Computed values

crystal	symmetry	system	theory	remark	result
clean (111) surface of copper	-	reaction [CH3S]* + Ru(EtCp)2 → EtCp* + [CH3S]Ru(EtCp) (Ru(EtCp)2 = bis(ethylcyclopentadienyl)ruthenium) at a full inhibitor layer of methanethiol (bound by MeSH → CH3S* + ½ H2; 6.1 per nm²), less one molecule per cell,, 1.48 nm² cell	r2SCAN+rVV10	not checked against measurements	reaction energy (from the separated reactants to the separated products) 2.70 eV
hydroxylated α-cristobalite SiO2(101) (single silanols, 4.9 OH/nm²)	-	Cl atom (in BCl3HHfO2; bonded to Hf; one of 3 alike) of the adsorbed product of the step B-O-H* + HfCl4 → B-O-HfCl3* + HCl (earlier: BCl3 binds at O-H and loses Cl as HCl, then H2O replaces the grafted group's Cl with OH, releasing HCl (twice)), coverage 0.61 per nm²	r2SCAN ΔSCF on r2SCAN+rVV10 geometries	not checked against measurements; the product may have lower forms	core-level Cl 2p3/2 binding-energy shift (relative to Cl bonded to Hf in gaseous HfCl4) -1.69 eV; initial-state part of the Cl 2p3/2 shift (relative to Cl bonded to Hf in gaseous HfCl4) -1.15 eV; final-state (screening) part of the Cl 2p3/2 shift (relative to Cl bonded to Hf in gaseous HfCl4) -0.54 eV
amorphous 1:3:2 indium-gallium-zinc oxide	-	O atom (bonded to 2 Ga and 1 Zn; 3.52 Å from the defect) at interstitial H (charge -1; as a hydroxyl; nearest metals Zn at 2.5 Å, In at 2.7 Å, Ga at 2.8 Å, In at 2.8 Å and In at 3.0 Å)	HSE06 on r2SCAN geometries	such values missed their lab check; a learned potential made the glass; metals trap two of the electrons, and in HSE06 such forms are almost never as stable as charge +1; includes a lasting rearrangement of the glass	quadrupole coupling C_Q of ¹⁷O 4.09 MHz
4H-SiC(0001), with one H on each top Si atom, after adsorbing 6.1 HF per nm²	-	reaction HF(g) → HF(surface, split or whole), 0.98 nm² cell	RPA@PBEsol//r2SCAN+rVV10	r2SCAN+rVV10 missed its lab check on metals; a rebuilt layer, which a real surface needn't reach; on the hexagonally stacked one of this polytype's two terraces	mean reaction energy (from zero up to this coverage) -0.79 eV
dissociation of adsorbed Si2H6 to adsorbed SiH3SiH2 and H on Rh(111) with 1.9 preadsorbed acetylacetonate ligands per nm²	-	1.57 nm² cell, acac: acetylacetonate	r2SCAN+rVV10//rev-vdW-DF2	the same calculation in rev-vdW-DF2 missed its lab check on clean surfaces' barriers; a bond is so stretched that an adsorbate may be little more than its pieces; an adsorbed state may be short-lived; the saddle is mainly another motion than the bond's breaking; the slab's lower magnetic state isn't used	reverse activation barrier from the separately adsorbed products 5.17 eV
amorphous 1:3:6 indium-gallium-zinc oxide	-	Zn atom (with a share of the trapped electrons; neighbours O at 1.93 and 1.98 Å; nearest metal Zn at 2.47 Å; 1.63 Å from the defect) at an O vacancy holding one H (charge -1; as H on metal; the missing O was bonded to 1 Ga and 3 Zn; nearest metals Zn at 1.4 Å, Zn at 1.4 Å, Zn at 1.6 Å, Zn at 3.4 Å and Zn at 3.4 Å)	r2SCAN	such values missed their lab check; a learned potential made the glass; metals trap two of the electrons, and in HSE06 such forms are almost never as stable as charge +1	quadrupole coupling C_Q of ⁶⁷Zn 44.8 MHz; field-gradient asymmetry η 0.34
the reaction Mo(HCl)NCl4* → MoNCl4* + HCl* on Mo/N-terminated β-Mo2N(001)	-	-	r2SCAN+rVV10//rev-vdW-DF2	this method puts whole depositions too far uphill	reaction energy (each species adsorbed separately) -0.29 eV
Gd-substituted polar orthorhombic Hf0.5Zr0.5O2 with Gd on 6.25% of cation sites and 1.56% of the O sites vacant to compensate it	-	clamped to the polar phase's (001) plane at -1% biaxial strain, in its own lowest orientation, one quasi-random Hf15Zr15Gd2O63 cell	PBEsol	not checked against measurements	energy relative to the polar Pca21 film 0.0 meV per formula unit
gas-phase ion-pair dissociation e⁻ + CHClBr → CHBr⁺ + Cl⁻ + e⁻	-	-	ωB97M-V//ωB97X-D3(BJ)	not checked against measurements	thermochemical threshold energy at 0 K 9.06 eV
C	P63/mmc	graphitic structure, in tension along [2-1-10], other stresses relaxed	r2SCAN+rVV10	-	distance between the C-C neighbours that the load stretches most (at 0% tensile strain) 1.417 Å; distance between the C-C neighbours that the load stretches most (at 1% tensile strain) 1.427 Å; distance between the C-C neighbours that the load stretches most (at 2.5% tensile strain) 1.440 Å; distance between the C-C neighbours that the load stretches most (at 5% tensile strain) 1.463 Å; distance between the C-C neighbours that the load stretches most (at 7.5% tensile strain) 1.489 Å; distance between the C-C neighbours that the load stretches most (at 10% tensile strain) 1.515 Å
Si/Ti-terminated (131) surface of C54-type TiSi2 containing one P-on-Ti point defect 4.6 Å deep	-	axes a < b < c	BEEF-vdW on rescaled rev-vdW-DF2 geometries	the same calculation in rev-vdW-DF2 missed its lab check on pure metals	substitution energy (P taken from gaseous PH3 minus 3/2 H2, Ti returned to solid Ti) 3.61 eV
wurtzite BeO with Mg on 41.7% of the cation sites	-	stress-free, one quasi-random Be28Mg20O48 cell, single domain	HSE06	not checked against measurements	elastic constant C11 215 GPa; elastic constant C12 90 GPa; elastic constant C13 109 GPa; elastic constant C33 213 GPa; elastic constant C44 87 GPa